According to PBEsol ΔSCF on r²SCAN geometries, a substitutional boron impurity at the carbon site next to a substitutional vanadium impurity at the silicon site in 4H-SiC (4H polytype, charge 0, on the C site with 4 Si at 1.89 Å and the Si site with 4 C at 1.88 to 1.89 Å, atom: V with 1 B at 1.94 Å and 3 C at 1.94 Å, part of the defect) (remark: such values missed their lab check, which had only other elements; less sure, as charge may have moved towards the hole) has a core-level V 2p binding-energy shift (relative to vanadium (V, which isn't a vacancy) on Si's site at charge +1) of -1.05 eV.